Computed values

Crystal	System	Method	Remark	C_Q(¹⁷O) [MHz]
low-density a-InGaZnO4 (ρ = 5.24 g/cm³)	O atom (bonded to 2 In and 2 Zn; 3.74 Å from the defect) at an O vacancy holding two H (charge 0; as two H on metals; the missing O was bonded to 2 In and 2 Zn; nearest metals In at 1.9 Å, In at 2.2 Å, Zn at 2.3 Å, Zn at 2.3 Å and Ga at 3.4 Å)	LAK on r²SCAN geometries	such values missed their lab check; a learned potential made the glass	1.77